Formula, Space group, Case, Theory, Total magnetic moment per atom [Bohr magnetons per atom]
EuTi2Ir2, I4/mmm, on the lattice of CaTi2Ir2, HSE12s, 1.48
La-Co-Ni-Cu compound La2CoNi5Cu4, No. 65, -, HSE06 hybrid DFT, 0.27